Computed values

ordered WS1.25Se0.75 (Pm, #6), Pm ordering, 25% unlike pairs / GGA-PBEsol (remark: doubtful: it includes the strain energy of another functional's geometry) / ΔE relative to the Pm ordered structure (45% unlike pairs): 4.406 meV/atom